Calculated properties

According to r2SCAN+U, UNaI6 (C2) has a maximum local spin magnetic moment μ_spin within a sphere of 1.56 Bohr magnetons. At the r²SCAN level, FeTiP (P-62m) shows a maximum local spin magnetic moment μ_spin within a sphere of 1.93 Bohr magnetons. At the r²SCAN level, LaFe2GeN (Cmcm) shows a maximum local spin magnetic moment μ_spin within a sphere of 2.57 Bohr magnetons and an energy change from the most favourable altermagnetic order to the most favourable competing order of -97 meV per magnetic atom. According to r²SCAN, InMnCrC (P-3m1) has a maximum local spin magnetic moment μ_spin within a sphere of 2.57 Bohr magnetons. According to r²SCAN, MnNi3Se6 (R3) has a maximum local spin magnetic moment μ_spin within a sphere of 3.47 Bohr magnetons. At the r2SCAN+rVV10 level, UY3Li4Te8 (R-3m) shows a maximum local spin magnetic moment μ_spin within a sphere of 2.77 Bohr magnetons. According to r2SCAN+rVV10, Rb4La3USe8 (R-3m) has a maximum local spin magnetic moment μ_spin within a sphere of 2.72 Bohr magnetons. At the r²SCAN level, Ru2PtBa6O12Cl2 (P-3m1) shows a maximum local spin magnetic moment μ_spin within a sphere of 1.42 Bohr magnetons. According to r²SCAN, CoFe2Si (P4mm) has a maximum local spin magnetic moment μ_spin within a sphere of 3.00 Bohr magnetons. At the r²SCAN level, InNi2U (Fm-3m) shows a maximum local spin magnetic moment μ_spin within a sphere of 1.93 Bohr magnetons. At the r2SCAN+rVV10 level, CsNpCuPo3 (Cmcm) shows a maximum local spin magnetic moment μ_spin within a sphere of 3.58 Bohr magnetons and an energy change from the most favourable altermagnetic order to the most favourable competing order of -11 meV per magnetic atom. At the r2SCAN+rVV10 level, Al2CoSe4 (R-3m) shows a maximum local spin magnetic moment μ_spin within a sphere of 2.42 Bohr magnetons. At the r²SCAN level, BaVTeO6 (P-31c) shows a maximum local spin magnetic moment μ_spin within a sphere of 0.77 Bohr magnetons. At the r²SCAN level, CrCa2N2 (C2/m) shows a maximum local spin magnetic moment μ_spin within a sphere of 0.85 Bohr magnetons. According to r²SCAN, Cr2CAs (P63/mmc) has a maximum local spin magnetic moment μ_spin within a sphere of 2.02 Bohr magnetons and an energy change from the most favourable altermagnetic order to the most favourable competing order of -142 meV per magnetic atom. According to r²SCAN, Pt6FeTa2 (C2/m) has a maximum local spin magnetic moment μ_spin within a sphere of 2.76 Bohr magnetons.